DFT results

1. SnPtSe₄ (space group C2/m, no. 12): r2SCAN+rVV10 ⟨q_Bader⟩(Pt) 0.19 e, ⟨q_Bader⟩(Sn) 1.34 e, ⟨q_Bader⟩(Se) -0.38 e
2. TiIn₂F₆ (space group P3̄m1, no. 164): r2SCAN+U electron effective mass 16.00 m₀
3. IrTl₂Li₂O₆ (space group C2/m, no. 12): r²SCAN Vzz at the Li nucleus -0.22 ×10²¹ V/m², quadrupole asymmetry parameter for lithium 0.64, size of the Li NMR quadrupolar coupling CQ 0.215 MHz, highest ν_NQR(Li) 0.115 MHz, Vzz at the Tl nucleus 20.6 ×10²¹ V/m², quadrupole asymmetry parameter for thallium 0.05
4. C₁₆H₁₄CaN₂O₄ (space group C2/c, no. 15): r2SCAN+rVV10 stiffness matrix element C11 25.5 GPa, stiffness matrix element C12 10.9 GPa, stiffness matrix element C13 7.0 GPa, stiffness matrix element C22 39.5 GPa, stiffness matrix element C23 17.3 GPa, stiffness matrix element C33 36.5 GPa
5. HfNb2Ga2 (space group P4/mbm): r²SCAN unscreened Drude ħω_p 4.09 eV, minimum unscreened plasma energy over polarizations 3.11 eV, lowest plasmon energy ħω_pl 18.65 eV, total solar absorptance of an opaque surface 48 %, fraction of daylight transmitted by a 10-nm-thick film 28 %, hyperbolic bandwidth 0.00 eV
6. ZnCrSc₂C (space group P4/mmm, no. 123): r²SCAN site-resolved magnetic moment (Sc) -0.06 μB, site-resolved magnetic moment (Cr) 2.20 μB, site-resolved magnetic moment (Zn) -0.13 μB, site-resolved magnetic moment (C) -0.18 μB
7. SnMgSc₄C₂ (space group P6̄m2, no. 187): r²SCAN C_abs/V of a small sphere in water (400–700 nm) 22 μm²/μm³, C_abs/V of a small sphere in water (700–1350 nm) 6.2 μm²/μm³
8. BiDy₃Tl₄S₈ (space group R3̄m, no. 166): r2SCAN+rVV10 electron density-of-states effective mass 0.69 m₀, electron effective density of states (Nc) at room temperature 1.4e+19 per cm³, spacing of the two lowest CBs 0.00 eV, hole effective mass mh* 0.39 m₀, density of states effective mass of holes 0.42 m₀, effective valence band density of states (300 K) 6.7e+18 per cm³
9. Mn₆OF₁₁ (space group C2, no. 5): r2SCAN+U linear pressure coefficient of Eg -3.6 meV/GPa, calculated derivative of the band gap with respect to ln V 0.37 eV, logarithmic volume derivative of the magnetic moment 0.07, B 102 GPa
10. Pu₂PdBaS₄ (space group Cmcm, no. 63): r²SCAN Js 0.60 T
11. Dy₂(SO₃)₂(SO₄)·2H₂O (space group C2/c, no. 15): r²SCAN B/G 1.92, longitudinal wave velocity 5.11 km/s, transverse elastic wave velocity vt 2.83 km/s, Debye velocity 3.15 km/s, characteristic Debye temperature Θ 414 K, κph,min 1.2 W/mK
12. C₁₁H₁₃ClN₂O₅S (space group P1̄, no. 2): r2SCAN+rVV10 electron effective mass 15.00 m₀